| Compound | Space group | Method | Formation energy [eV per atom] |
|---|---|---|---|
| B$_{4}$BiO$_{12}$Sc$_{3}$ | R32 | r²SCAN | -2.95 |
| copper(I) tetracyanoborate (CuBC$_{4}$N$_{4}$) | P$\bar{4}$3m | optB86b-vdW | 0.21 |
| Cu$_{2}$SSiTe$_{2}$ | Cmc2$_{1}$ | r²SCAN | -0.19 |
| ordered GaSb$_{0.875}$As$_{0.125}$ | F$\bar{4}$3m | r2SCAN+rVV10 | -0.22 |